PBEsol run on Cu₂NiIr (Pmm2, no. 25) (remark: without LO-TO splitting) finished: highest Γ-point phonon frequency = 253 cm⁻¹
r2SCAN run on TiAg₂MgSe₄ (I4̄, no. 82), shear strain of +1.5% between the [110] and [001] directions (remark: without LO-TO splitting) finished: highest Γ-point phonon frequency = 322 cm⁻¹